Simulation summary

[r2SCAN+rVV10] Ba3(BO3)As [P63/mmc], (10-12) surface: surface energy σ = 0.8 J m⁻²
[r2SCAN meta-GGA] TiNb4Mo3 [Pmmm], (001) slab: surface energy σ = 2.5 J m⁻²
[r2SCAN meta-GGA] Ag2S (silver sulphide) [P212121], (111) slab (remark: perhaps lowered by a distortion): surface energy σ = 0.4 J m⁻²
[r2SCAN+rVV10] MgCd2Te3 [Imm2], (312) slab: surface energy σ = 0.4 J m⁻²
[r2SCAN meta-GGA] Rb2Te3O7 [P-1], (1-11) surface: surface energy σ = 0.1 J m⁻²
[r2SCAN+rVV10] TlBS2 [R-3c], (12-32) surface: surface energy σ = 0.3 J m⁻²
[r2SCAN+rVV10] Pr2Th3 [R-3m], (01-15) slab: surface energy σ = 1.2 J m⁻²
[r2SCAN+rVV10] Pr2NCl [P63/mmc], (10-16) slab: surface energy σ = 1.1 J m⁻²